First-principles data

Within HSE06-D3(BJ)//r²SCAN+rVV10, the etch step (*Ge)2GeCl2 → the surface without it + GeCl2(g) (GeCl2 leaving; once the site has reacted with 1 HCl) on H-terminated Ge(100)-(2×1) (one H per dimer atom) (computational cell spanning 1.28 nm² in the surface plane) (remark: r2SCAN+rVV10 missed its lab check on desorption) is found to have a reaction energy to separated products of 2.89 eV and an energy required to desorb the volatile reaction product of 0.83 eV.

the reaction Co(tmeda)Cl2* → Co(CH3N(CH3)CH2CHN(CH3)CH3)Cl2* + H* on Co/Si-terminated CoSi2(110) (tmeda: tetramethylethylenediamine) was studied in RPBE//rev-vdW-DF2 (remark: this method puts whole depositions too far uphill), where its reaction energy at infinite separation of the adsorbed species equals 0.30 eV.